## (101) surface of α-cristobalite SiO2 with a single-silanol density of 4.9 nm⁻², O atom (in H2IO3Si; bonded to 2 O) of the adsorbed product of the step O-SiH2I* + O3 → O-SiHI(OOOH)* (earlier: SiH2I2 binds at O-H and loses I as HI), adsorbate coverage of 0.61 per nm²
r2SCAN ΔSCF on r2SCAN+rVV10 geometries results
remark: not checked against measurements; the product may have lower forms; less sure, as electrons probably drifted into a level that the hole pulls down
core-level shift of O 1s with respect to the O bonded to 2 O in gaseous O3: -6.10 eV
ΔE_FS, final-state contribution to the O 1s BE shift relative to O bonded to 2 O in gaseous O3: -1.95 eV